## fluorinated α-Al2O3(0001) with 15.3×10¹⁴ bridging F/cm², after adsorbing 0.7×10¹⁴ HF/cm², 1.37 nm² cell
r²SCAN+rVV10 results
Q_Bader (mean) of added F bound to 1 H: -0.73 e
average F-H distance for added F with 1 bonded H neighbors: 0.924 Å

## amorphous Ta2O5 with 4.7 OH/nm², reaction O-H* + MoO2Cl2 → O-MoO2Cl* + HCl at a full inhibitor layer of (dimethylamino)trimethylsilane (bound by SiMe3(NMe2) + H* → SiC3H9* + C2H7N; 3.9 per nm²), 1.27 nm² cell, gas at 10 Pa
transition-state theory on rev-vdW-DF2//r²SCAN+rVV10 results
remark: not checked against measurements; from a constrained structure, not a true saddle; one patch of a glass that a learned potential made; the constraint may raise the top; the slab has a lower form; the true top may be higher; with estimated vibrations
log10 of net reaction events per site per second at 250 °C, disregarding competing reactions: -24.4
log10 of net reaction events per site per second at 400 °C, disregarding competing reactions: -19.3
log10 of net reaction events per site per second at 550 °C, disregarding competing reactions: -16.1

## fluorinated bixbyite In2O3(111) with 3.4 F/nm², reaction In* + 3 F* + 3 Zn(C2H5)2(g) → In vacancy + In(C2H5)3(g) + 3 ZnF(C2H5)(g) at a top In atom (originally bonded to 3 O and 3 F), 1.78 nm² cell
r²SCAN+rVV10 results
remark: this method missed its lab check on which materials etch
overall reaction energy, normalized per atom removed: 5.64 eV

## the gas-phase dissociation OsOF → OsF + O
CCSD(T)//ωB97X-D3(BJ) results
remark: not checked against measurements; some of this molecule's thresholds have a large triples correction; includes a large, rough spin-orbit shift
BDE at 0 K: 6.06 eV

## aqueous-phase Ge–Ge cleavage reaction of Ge(GeH3)F2-GeH3 (a cluster model for Ge) with F⁻, 3 further explicit waters, etchant at 1 mol/L, associative path
ωB97M-V/SMD//B3LYP-D4 results
remark: this method missed its lab check; the change with temperature is unreliable; B3LYP-D4 and ωB97M-V disagree, so the saddle may be misplaced; ωB97M-V's barriers for Ge and SiGe are far above those from measured etch rates
activation free energy at 80 °C (largest rise from the reactants or any earlier minimum): 135.8 kJ/mol
log₁₀(k_TST/s⁻¹) per bond (80 °C, [etchant] = 1 M): -7.2

## H-covered Cu(100) at a coverage of 3.9 H atoms/nm², starting from the clean surface, 1.01 nm² cell
RPBE//r²SCAN+rVV10 results
remark: r2SCAN+rVV10 missed its lab check on level shifts
φ: 4.35 eV
ΔWF vs. unmodified surface: 0.01 eV

## isolated Xe⁰–Pb⁰ atom pair, lowest electronic state found
scalar-relativistic r²SCAN results
HOMO energy at 0.4 Å: -4.89 eV
HOMO energy at 0.45 Å: -4.96 eV
HOMO energy at 0.5 Å: -4.77 eV
HOMO energy at 0.6 Å: -5.12 eV
HOMO energy at 0.7 Å: -2.24 eV
HOMO energy at 0.8 Å: -3.29 eV

## antipolar Pbca phase of ZrO2 with Yb substituted on 6.25% of the cation sites and 1.56% of the O sites vacant for charge compensation, stress-free, one quasi-random Zr30Yb2O63 cell
r²SCAN+rVV10 results
average effective coordination number of Yb: 6.4
d_mean(Yb), bond length: 2.230 Å
average effective coordination number of Zr: 6.7
d_mean(Zr), bond length: 2.147 Å
average effective coordination number of O: 3.4
d_mean(O), bond length: 2.149 Å

## LiPt (space group P-6m2)
DFT-r2SCAN results
remark: not checked against measurements
G/A (ballistic) across (0001): 0.248 ×10¹⁵ S/m²
G/A (ballistic) across (10-10): 0.900 ×10¹⁵ S/m²
G/A (ballistic) across (11-20): 0.949 ×10¹⁵ S/m²
G/A (ballistic) across (10-11): 0.805 ×10¹⁵ S/m²
⟨G/A⟩ in the ballistic limit, averaged over all plane normals: 0.772 ×10¹⁵ S/m²

## aqueous [Ru(C7H5O2)(H2O)5]²⁺ ion, octahedral, doublet, ligand bound by 1 carboxyl O; ligand, in any protonation state: benzoate
ωB97M-V/SMD//B3LYP-D4 with 12 explicit outer waters results
total outer-water charge (IAO): 0.70 e

## electron-impact ion-pair formation from gas-phase CF2BrI giving CF2I⁺ and Br⁻
B2GP-PLYP-D3(BJ)//ωB97X-D3(BJ) results
remark: not checked against measurements
reaction threshold energy from thermochemistry at 0 K: 7.45 eV

## quartz (silicon dioxide) (space group P3221, trigonal), iridium dopant on a silicon site (IrSi), charge -3, spin 1, about C1 symmetry, nucleus: O with 2 Si at 1.61 Å, 3.37 Å from the atom with the most spin
DFT-HSE06 results
remark: the ground state is unsure
PAW-sphere p spin population of the atom: 0.005 electrons